Simulation summary

DFT (r2SCAN) run on a-Ga-Zn-O (cation ratio Ga:Zn = 2:1), O atom (bonded to 3 Ga; 3.70 Å from the defect) at an O vacancy (charge +2; the missing O was bonded to 2 Ga and 2 Zn; nearest metals Ga at 2.2 Å, Zn at 2.4 Å, Ga at 2.4 Å, Zn at 2.7 Å and Zn at 2.8 Å) (remark: such values missed their lab check; a learned potential made the glass) finished: NQCC C_Q for ¹⁷O = 5.35 MHz, η (EFG) = 0.27
DFT (r2SCAN) run on hexagonal germanium nitride (Ge3N4) (#176), structure type β-Si3N4, tensile axis ∥ [10-10], other σij = 0 (remark: this method missed its lab check; the crystal gives way abruptly) finished: ideal tensile strength (ITS, first local maximum in true stress) = 43.3 GPa
PBE0-D3(BJ)//ωB97X-D3(BJ) run on pre-reactive complex for the protonolysis reaction Zr(OH)2Cl2 + H2O → Zr(OH)3Cl + HCl in the gas phase, total electron spin 0 (remark: not checked against measurements) finished: relative enthalpy at 298 K (vs. separated reactants) = -57.0 kJ mol⁻¹
DFT (r2SCAN) run on cubic Sc2O3 (Ia-3), vacancy of O next to a vacancy of Sc, charge -3, on the Sc site with 6 O at 2.12 Å, atom: Sc with 5 O at 2.06 to 2.22 Å, 2.1 Å from the defect (remark: the vacancy's electrons may be shared out unevenly) finished: ground-state Bader charge of Sc = 1.63 e, change in Sc Bader charge relative to the perfect crystal = -0.44 e